Task: estimate the revPBE result for Cd2HfSiO6 [Cm] (remark: doubtful: the cell and its end members may not have kept one structure).
Answer: ΔH_mix relative to CdHfO₃ (Cm) and CdSiO₃ (Cm) 67.00 meV per atom